First-principles data

At the binary-encounter-Bethe (BEB) theory on Hartree-Fock orbitals with an ωB97M-V threshold level, gaseous SnEtCl (name: chloro(ethyl)tin) (remark: not checked against measurements) shows a σ_ion (total, electron impact, 10 eV) of 0.408 Å², a σ_ion (total, electron impact, 12 eV) of 0.968 Å², a σ_ion (total, electron impact, 15 eV) of 2.68 Å², a σ_ion (total, electron impact, 20 eV) of 5.86 Å², a σ_ion (total, electron impact, 30 eV) of 9.92 Å² and a σ_ion (total, electron impact, 50 eV) of 12.8 Å².

According to binary-encounter-Bethe (BEB) theory on Hartree-Fock orbitals with an ωB97M-V threshold, gaseous MoHF3 (name: trifluorohydridomolybdenum) (remark: not checked against measurements; Hartree-Fock's electronic state may differ from DFT's) has a σ_ion (total, electron impact, 10 eV) of 0.00396 Å², a σ_ion (total, electron impact, 12 eV) of 0.157 Å², a σ_ion (total, electron impact, 15 eV) of 0.457 Å², a σ_ion (total, electron impact, 20 eV) of 1.34 Å², a σ_ion (total, electron impact, 30 eV) of 3.60 Å² and a σ_ion (total, electron impact, 50 eV) of 5.85 Å².

According to binary-encounter-Bethe (BEB) theory on Hartree-Fock orbitals with an ωB97M-V threshold, gaseous MoHF2 (name: difluorohydridomolybdenum) (remark: not checked against measurements; Hartree-Fock's electronic state may differ from DFT's) has a σ_ion (total, electron impact, 10 eV) of 0.0421 Å², a σ_ion (total, electron impact, 12 eV) of 0.191 Å², a σ_ion (total, electron impact, 15 eV) of 0.650 Å², a σ_ion (total, electron impact, 20 eV) of 1.73 Å², a σ_ion (total, electron impact, 30 eV) of 3.77 Å² and a σ_ion (total, electron impact, 50 eV) of 5.60 Å².

At the binary-encounter-Bethe (BEB) theory on Hartree-Fock orbitals with an ωB97M-V threshold level, gaseous Fe(OH)2 (name: dihydroxoiron) (remark: not checked against measurements; Hartree-Fock's electronic state may differ from DFT's) shows a σ_ion (total, electron impact, 10 eV) of 0.0378 Å², a σ_ion (total, electron impact, 12 eV) of 0.206 Å², a σ_ion (total, electron impact, 15 eV) of 0.817 Å², a σ_ion (total, electron impact, 20 eV) of 2.10 Å², a σ_ion (total, electron impact, 30 eV) of 4.14 Å² and a σ_ion (total, electron impact, 50 eV) of 6.10 Å².

At the binary-encounter-Bethe (BEB) theory on Hartree-Fock orbitals with an ωB97M-V threshold level, gaseous SiCl2(NCO) (name: dichloro(isocyanato)silicon) (remark: not checked against measurements) shows a σ_ion (total, electron impact, 10 eV) of 0.121 Å², a σ_ion (total, electron impact, 12 eV) of 0.329 Å², a σ_ion (total, electron impact, 15 eV) of 1.21 Å², a σ_ion (total, electron impact, 20 eV) of 3.77 Å², a σ_ion (total, electron impact, 30 eV) of 7.79 Å² and a σ_ion (total, electron impact, 50 eV) of 11.3 Å².

At the binary-encounter-Bethe (BEB) theory on Hartree-Fock orbitals with an ωB97M-V threshold level, gaseous MoCl4(OEt) (name: tetrachloro(ethoxo)molybdenum) (remark: not checked against measurements; its ionization threshold is unsure; Hartree-Fock's electronic state may differ from DFT's) shows a σ_ion (total, electron impact, 10 eV) of 0.0834 Å², a σ_ion (total, electron impact, 12 eV) of 0.298 Å², a σ_ion (total, electron impact, 15 eV) of 2.17 Å², a σ_ion (total, electron impact, 20 eV) of 7.14 Å², a σ_ion (total, electron impact, 30 eV) of 14.4 Å² and a σ_ion (total, electron impact, 50 eV) of 20.6 Å².

According to binary-encounter-Bethe (BEB) theory on Hartree-Fock orbitals with an ωB97M-V threshold, gaseous Ge(SH)2 (name: bis(sulfanyl)germanium) (remark: not checked against measurements) has a σ_ion (total, electron impact, 10 eV) of 0.166 Å², a σ_ion (total, electron impact, 12 eV) of 1.09 Å², a σ_ion (total, electron impact, 15 eV) of 2.99 Å², a σ_ion (total, electron impact, 20 eV) of 5.98 Å², a σ_ion (total, electron impact, 30 eV) of 9.44 Å² and a σ_ion (total, electron impact, 50 eV) of 11.6 Å².

At the binary-encounter-Bethe (BEB) theory on Hartree-Fock orbitals with an ωB97M-V threshold level, gaseous NOI (name: iodooxonitrogen) (remark: not checked against measurements) shows a σ_ion (total, electron impact, 10 eV) of 0.0869 Å², a σ_ion (total, electron impact, 12 eV) of 1.01 Å², a σ_ion (total, electron impact, 15 eV) of 2.39 Å², a σ_ion (total, electron impact, 20 eV) of 4.03 Å², a σ_ion (total, electron impact, 30 eV) of 6.22 Å² and a σ_ion (total, electron impact, 50 eV) of 7.82 Å².